First-principles data

Zr3TaNb8 (R3m), +1% biaxial strain in the (10-10) plane; HSE; volume: 19.6 Å³/atom
Ca₅Mg₄Al (P4/mmm); r2SCAN+SOC; volume: 30.1 Å³/atom
SrPtCuGa2 (P4/nmm), +0.5% biaxial strain in the (001) plane; GGA-PBEsol; volume: 19.0 Å³/atom
stannite Cu₂CdGeSe₄, -1.5% (100) biaxial strain; PET-OMat-S+D3(BJ) (machine-learned potential); volume: 22.6 Å³/atom
CsKI₂O₆ (Pm), -0.75% (001) biaxial strain; r²SCAN; volume: 18.9 Å³/atom
Ag₄Zn₂TiGeTe₈ (C2); SevenNet-0 (machine-learned potential); volume: 31.7 Å³/atom
C₄H₂₀B₄Cl₂N₂O₆ (P1̄); r2SCAN+D4; volume: 9.4 Å³/atom
YNi₄Si₆ (I4̄2m); GGA-PBEsol; volume: 13.9 Å³/atom